Simulation summary

PBEsol predicts that rhombohedral Hf5ZrTiN7 (space group R3m) has a density of states within about 0.4 eV of the Fermi energy of 0.328 states/eV per atom.